Calculated properties

With r²SCAN+rVV10, we obtain for layered perovskite Sr5Ti4O13 (Ruddlesden-Popper type) with Pb occupying 2 of the Sr sites in every 2 formula units (lowest-energy config. found, stress = 0, SG P-1) (remark: not checked against measurements) an O contribution to the valence band maximum of 0.68, a Pb contribution to the valence band maximum of 0.28 and a Ti character of the CBM of 0.93.